First-principles data

polar orthorhombic zirconium dioxide, interstitial Si, with the pure elements as reservoirs
functional: HSE06
remark: a lower state may be missing; not checked against measurements
defect formation energy at mid-gap: 0.12 eV
stable charge state q at midgap EF: 4 e
energy of formation for net charge +4 with the electron chemical potential at the VBM: -10.93 eV
energy of formation for net charge +2 with the electron chemical potential at the VBM: -2.79 eV
energy of formation for net charge +1 with the electron chemical potential at the VBM: 1.50 eV
energy of formation for net charge 0 with the electron chemical potential at the VBM: 5.85 eV

zinc-blende GeSi, interstitial Cr, with the pure elements as reservoirs
functional: HSE06
remark: a lower state may be missing; a hybrid suits this metal reservoir poorly; not checked against measurements
defect formation energy at mid-gap: 1.70 eV
stable charge state q at midgap EF: 1 e
energy of formation for net charge +1 with the electron chemical potential at the VBM: 1.16 eV
energy of formation for net charge 0 with the electron chemical potential at the VBM: 2.22 eV

zinc-blende ZnSe [F-43m], S on Se's site, with the pure elements as reservoirs
functional: rev-vdW-DF2 with HSE06 band edges
remark: not checked against measurements
defect formation energy at mid-gap: -0.30 eV
stable charge state q at midgap EF: 0.00 e

zircon-type hafnium orthosilicate, Zn substitutional on Hf, with the pure elements as reservoirs
functional: rev-vdW-DF2 with HSE06 band edges
remark: not checked against measurements
defect formation energy at mid-gap: 7.31 eV
stable charge state q at midgap EF: -2 e

CuAu-ordered GaAlAs2 [P-4m2], Si on Ga's site, an ordered alloy, with the pure elements as reservoirs
functional: rev-vdW-DF2 with HSE06 band edges
remark: not checked against measurements
defect formation energy at mid-gap: 0.87 eV
stable charge state q at midgap EF: 1 e

zinc-blende gallium(III) arsenide, interstitial P, with the pure elements as reservoirs
functional: HSE06
remark: a lower state may be missing; not checked against measurements
defect formation energy at mid-gap: 3.41 eV
stable charge state q at midgap EF: 1 e
energy of formation for net charge +1 with the electron chemical potential at the VBM: 2.73 eV
energy of formation for net charge 0 with the electron chemical potential at the VBM: 3.67 eV
energy of formation for net charge -1 with the electron chemical potential at the VBM: 4.66 eV

zincite (zinc(II) oxide), Ag substitutional on Zn, with the pure elements as reservoirs
functional: r2SCAN with HSE06 band edges + a polaron self-interaction correction
remark: not checked against measurements
defect formation energy at mid-gap: 4.28 eV
stable charge state q at midgap EF: 0.00 e

wurtzite cadmium sulphide [P6_3mc, hexagonal], interstitial Na, with the pure elements as reservoirs
functional: r2SCAN+rVV10 with HSE06 band edges
remark: a lower state may be missing; not checked against measurements
defect formation energy at mid-gap: -1.43 eV
stable charge state q at midgap EF: 1 e

HZO [Cmmm, orthorhombic], Bi substitutional on Hf, with the pure elements as reservoirs
functional: HSE06
remark: a hybrid suits this metal reservoir poorly; not checked against measurements
defect formation energy at mid-gap: 8.12 eV
stable charge state q at midgap EF: -1 e
energy of formation for net charge +1 with the electron chemical potential at the VBM: 6.72 eV
energy of formation for net charge -1 with the electron chemical potential at the VBM: 10.78 eV

PZT 50/50 [R3m, rhombohedral], interstitial Na, with the pure elements as reservoirs
functional: r2SCAN with HSE06 band edges
remark: a lower state may be missing; not checked against measurements
defect formation energy at mid-gap: 0.35 eV
stable charge state q at midgap EF: 1 e

zinc-blende GaP [F-43m], B on P's site, with the pure elements as reservoirs
functional: rev-vdW-DF2 with HSE06 band edges
remark: not checked against measurements
defect formation energy at mid-gap: 2.00 eV
stable charge state q at midgap EF: -2 e

2H-tungsten diselenide, interstitial K, with the pure elements as reservoirs
functional: r2SCAN+rVV10 with HSE06 band edges
remark: a lower state may be missing; not converged with the cell's size; not checked against measurements
defect formation energy at mid-gap: 1.19 eV
stable charge state q at midgap EF: 1 e

ZrSiO4 [I41/amd], Al on Zr's site, with the pure elements as reservoirs
functional: HSE06
remark: a hybrid suits this metal reservoir poorly; not checked against measurements
defect formation energy at mid-gap: 4.45 eV
stable charge state q at midgap EF: -1 e
energy of formation for net charge +1 with the electron chemical potential at the VBM: 5.62 eV
energy of formation for net charge -1 with the electron chemical potential at the VBM: 7.67 eV

monoclinic HfO2 [P21/c], Al on Hf's site, with the pure elements as reservoirs
functional: HSE06
remark: a hybrid suits this metal reservoir poorly; not checked against measurements
defect formation energy at mid-gap: 3.58 eV
stable charge state q at midgap EF: -1 e
energy of formation for net charge +1 with the electron chemical potential at the VBM: 4.13 eV
energy of formation for net charge -1 with the electron chemical potential at the VBM: 6.43 eV

beta-silicon nitride, Er substitutional on Si, with the pure elements as reservoirs
functional: r2SCAN with HSE06 band edges
remark: not converged with the cell's size; the guest's 4f shell is frozen; not checked against measurements
defect formation energy at mid-gap: 1.54 eV
stable charge state q at midgap EF: -1 e

GeAsSe [Pnna], interstitial Si, with the pure elements as reservoirs
functional: rev-vdW-DF2 with HSE06 band edges
remark: a lower state may be missing; the guest may have taken a host atom's site; not checked against measurements
defect formation energy at mid-gap: 1.76 eV
stable charge state q at midgap EF: 0.00 e